{"compound": "SiB2CS2", "space_group": "P3m1", "method": "DFT-r2SCAN", "formation energy [eV per atom]": -0.40}
{"compound": "LaTiVO6", "space_group": "P-1", "method": "r2SCAN+rVV10", "formation energy [eV per atom]": -3.30}
{"compound": "MgMnTa2Se6", "space_group": "R3", "method": "r2SCAN+rVV10", "formation energy [eV per atom]": -0.89}
{"compound": "Sr2Ga4Al2O11", "space_group": "R-3c", "method": "r2SCANh", "formation energy [eV per atom]": -2.68}
{"compound": "NbC6", "space_group": "R-3m", "method": "DFT-r2SCAN", "formation energy [eV per atom]": 0.37}
{"compound": "Fe3Pd2Pt", "space_group": "Cmmm", "method": "DFT-r2SCAN", "formation energy [eV per atom]": -0.20}
{"compound": "Au2VSb", "space_group": "P-1", "method": "r2SCAN+rVV10", "formation energy [eV per atom]": -0.08}
{"compound": "Sm2CrNiSi4", "space_group": "Pmmn", "method": "DFT-r2SCAN", "formation energy [eV per atom]": -0.75}
{"compound": "Hf4Zr3N", "space_group": "Pm", "method": "DFT-r2SCAN", "formation energy [eV per atom]": -0.51}
{"compound": "BiPtTiO6", "space_group": "P21212", "method": "r2SCAN+rVV10", "formation energy [eV per atom]": -1.71}
{"compound": "Ba2MoTcO6", "space_group": "P4/mmm", "method": "DFT-r2SCAN", "formation energy [eV per atom]": -2.52}
{"compound": "Ir2O3", "space_group": "Pm", "method": "DFT-r2SCAN", "formation energy [eV per atom]": -0.79}